DFT results

formula	case	functional	remark	O K-edge absorption threshold (taken at a cross-section of 0.25 Mb) [eV]	O K-edge absorption centroid position in the 528–548 eV window [eV]	position of the 1st of 3 absorption peaks at the O K edge [eV]	O K-edge XAS peak position (peak 2 of 3) [eV]	O K-edge absorption peak energy (3rd of 3 peaks) [eV]
low-density amorphous InGaZnO4 (4.75 g/cm³)	O atom (neighbours Ga at 1.82 Å (which has 4 O), In at 2.13 Å (5 O), In at 2.22 Å (5 O)), defect-free, quenched sample 2, 1 eV broadening, energy scale calibrated to ZnO's measured peak	r2SCAN with a full core hole	such values missed their lab check; a learned potential made the glass	531.41	538.23	533.1	537.6	543.4